Calculated properties

[HSE] Y2Sc3GaN6 (C2/m), neutral O interstitial, 36-atom cell: calculated largest Eg near the Fermi energy = 1.848 eV, calculated energy gap between occupied and unoccupied states = 1.848 eV